According to PBEsol, CuCo2O4 (R3m, No. 160) (+2% axial strain in the [0001] direction) has a density of electronic states g(E) within roughly 0.4 eV on either side of the Fermi level of 0.657 states/eV per atom, a spin polarisation in the vicinity of the Fermi level of -5.78 %, a highest spin moment of any atom of 2.288 μB, a strain energy of 2.195 meV/atom and a σ (uniaxial, tension positive) of 4.181 GPa.
At the LDA level, SnHf3Ge4 (P3m1, No. 156) shows a density of electronic states g(E) within roughly 0.4 eV on either side of the Fermi level of 0.563 states/eV per atom.
According to PBE+D3(BJ), WReS2Se2 (Pm, No. 6) has a density of electronic states g(E) within roughly 0.4 eV on either side of the Fermi level of 0.384 states/eV per atom.
According to PW91, RbFe2Bi2 (I4/mmm, No. 139) (ferromagnetic (100) planes stacked antiferromagnetically) has a density of electronic states g(E) within roughly 0.4 eV on either side of the Fermi level of 0.807 states/eV per atom and a highest spin moment of any atom of 2.610 μB.
According to PBE, HfZrNb2O8 (P2/m, No. 10) (-1.6% axial strain in the [001] direction) (remark: doubtful) has a density of electronic states g(E) within roughly 0.4 eV on either side of the Fermi level of 0.634 states/eV per atom.
At the PBEsol level, Li4NiF7 (F-43m, No. 216) (remark: doubtful) shows a density of electronic states g(E) within roughly 0.4 eV on either side of the Fermi level of 0.248 states/eV per atom and a spin polarisation in the vicinity of the Fermi level of 78.54 %.
According to r2SCAN, Ru6Ir (P-3m1) (-0.8% biaxial strain in the (10-10) plane) has a density of electronic states g(E) within roughly 0.4 eV on either side of the Fermi level of 0.802 states/eV per atom, a strain energy of 3.936 meV/atom and an average in-plane stress (tensile positive) of -5.790 GPa.
At the r2SCAN+D3(BJ) level, orthorhombic WTe2 (-1% axial strain in the [010] direction) shows a density of electronic states g(E) within roughly 0.4 eV on either side of the Fermi level of 0.208 states/eV per atom, a strain energy of 1.207 meV/atom and a σ (uniaxial, tension positive) of -1.598 GPa.
At the vdW-DF-cx level, RuIr2NbO8 (Cmm2) (+1.6% uniaxial strain along [001], other dimensions held) shows a density of electronic states g(E) within roughly 0.4 eV on either side of the Fermi level of 0.448 states/eV per atom and a highest spin moment of any atom of 0.001 μB.
At the LDA level, Al4B2N3Sb3 (P3m1) (on the lattice of Al4B2N3As3) shows a density of electronic states g(E) within roughly 0.4 eV on either side of the Fermi level of 0.261 states/eV per atom.
According to PBE, In2GaAlO4 (P312) (remark: doubtful) has a density of electronic states g(E) within roughly 0.4 eV on either side of the Fermi level of 0.042 states/eV per atom.
According to RPBE, Rb2Sr8Si3S5 (Fmm2, No. 42) (remark: doubtful) has a density of electronic states g(E) within roughly 0.4 eV on either side of the Fermi level of 0.476 states/eV per atom.
At the LDA level, TaMo (Cmmm, No. 65) shows a density of electronic states g(E) within roughly 0.4 eV on either side of the Fermi level of 0.778 states/eV per atom.
At the PBEsol level, HfSnO2 (P321, No. 150) (constrained to the HfTiO2 lattice) shows a density of electronic states g(E) within roughly 0.4 eV on either side of the Fermi level of 0.349 states/eV per atom.
At the PBE level, Nb2O2F3 (C2/c, No. 15) (+3% biaxial strain in (001), no Poisson relaxation) (remark: doubtful) shows a density of electronic states g(E) within roughly 0.4 eV on either side of the Fermi level of 0.400 states/eV per atom.
According to PBE, cubic Ti2C ((001)-plane biaxial strain: +1.5%) has a density of electronic states g(E) within roughly 0.4 eV on either side of the Fermi level of 0.560 states/eV per atom, a strain energy of 3.449 meV/atom and an average in-plane stress (tensile positive) of 2.783 GPa.
According to r2SCAN, Au2CuSn3 (Cm, No. 8) ((010)-plane biaxial strain: -2%) (remark: doubtful) has a density of electronic states g(E) within roughly 0.4 eV on either side of the Fermi level of 0.347 states/eV per atom.
According to PBEsol, Ta2Al3C4 (P63/mmc, No. 194) (at p = 2.5 GPa) has a density of electronic states g(E) within roughly 0.4 eV on either side of the Fermi level of 0.139 states/eV per atom.
At the PBE level, Mn5C2 (C2/c) (-3% biaxial strain in the (001) plane) shows a density of electronic states g(E) within roughly 0.4 eV on either side of the Fermi level of 1.171 states/eV per atom.
According to LDA, Ti5SnN6 (C2/m, No. 12) has a density of electronic states g(E) within roughly 0.4 eV on either side of the Fermi level of 0.450 states/eV per atom.
At the PBEsol level, Pb3Ga8 (Immm) shows a density of electronic states g(E) within roughly 0.4 eV on either side of the Fermi level of 0.390 states/eV per atom.
At the LDA+U level, TiMo2TaS8 (Pmm2, No. 25) shows a density of electronic states g(E) within roughly 0.4 eV on either side of the Fermi level of 0.422 states/eV per atom.
According to PBEsol, GeRuSe4 (Cmmm) has a density of electronic states g(E) within roughly 0.4 eV on either side of the Fermi level of 0.854 states/eV per atom.
According to r2SCAN, ZrCo6Ge3Si3 (P-6m2, No. 187) ((0001)-plane biaxial strain: +0.8%) (remark: doubtful: the average over energy may be far from the value at the Fermi level itself, and can even change the other way) has a density of electronic states g(E) within roughly 0.4 eV on either side of the Fermi level of 0.555 states/eV per atom.